Compound	Space group	System	Functional	Remark	Result
tetragonal ordered Mg0.5Zn0.5Se	P-4m2	Fe on the Zn site (Fe_Zn), alloy with an ordered atomic arrangement	HSE06	this method missed its lab check on levels	zero phonon line (electron capture at charge +1) 2.35 eV; relaxation energy (electron capture at charge +1) 0.32 eV; mean phonon energy (electron capture at charge +1) 30 meV; lower bound on the Huang Rhys factor (electron capture at charge +1) 10.6; classical barrier to nonradiative capture (electron capture at charge +1) 3.19 eV; emission peak if radiative (electron capture at charge +1) 2.03 eV
rhombohedral LaAlO3	-	vanadium on the Al site	HSE06	this method missed its lab check on levels	zero phonon line (electron capture at charge +1) 2.75 eV; relaxation energy (electron capture at charge +1) 1.02 eV; mean phonon energy (electron capture at charge +1) 88 meV; lower bound on the Huang Rhys factor (electron capture at charge +1) 11.6; classical barrier to nonradiative capture (electron capture at charge +1) 0.74 eV; emission peak if radiative (electron capture at charge +1) 1.73 eV
rhombohedral Pb2ZrTiO6	R3m	vanadium on the Ti site	r2SCAN with HSE06 band edges	this method missed its lab check on levels	zero phonon line (hole capture at charge 0) 1.99 eV; relaxation energy (hole capture at charge 0) 0.88 eV; mean phonon energy (hole capture at charge 0) 68 meV; classical barrier to nonradiative capture (hole capture at charge 0) 0.35 eV; emission width at 300 K (hole capture at charge 0) 0.62 eV
zircon (ZrSiO4)	-	Re on the Zr site (Re_Zr)	DD-RSH-CAM	-	zero phonon line (electron capture at charge +1) 4.38 eV; relaxation energy (electron capture at charge +1) 1.96 eV; mean phonon energy (electron capture at charge +1) 70 meV; lower bound on the Huang Rhys factor (electron capture at charge +1) 28.1; classical barrier to nonradiative capture (electron capture at charge +1) 0.74 eV; emission peak if radiative (electron capture at charge +1) 2.42 eV
cubic ordered Mg0.75Cd0.25Te	P-43m	Hf on the Cd site (Hf_Cd), alloy with an ordered atomic arrangement	DD-RSH-CAM	-	zero phonon line (electron capture at charge +2) 1.74 eV; relaxation energy (electron capture at charge +2) 0.25 eV; mean phonon energy (electron capture at charge +2) 27 meV; lower bound on the Huang Rhys factor (electron capture at charge +2) 9.4; classical barrier to nonradiative capture (electron capture at charge +2) 2.23 eV; emission peak if radiative (electron capture at charge +2) 1.49 eV
tetragonal ordered In0.5Al0.5P	P-4m2	Si on the P site (Si_P)	r2SCAN with HSE06 band edges	this method missed its lab check on levels	zero phonon line (electron capture at charge 0) 1.56 eV; relaxation energy (electron capture at charge 0) 0.24 eV; mean phonon energy (electron capture at charge 0) 33 meV; lower bound on the Huang Rhys factor (electron capture at charge 0) 7.2; classical barrier to nonradiative capture (electron capture at charge 0) 1.83 eV; emission width at 300 K (electron capture at charge 0) 0.28 eV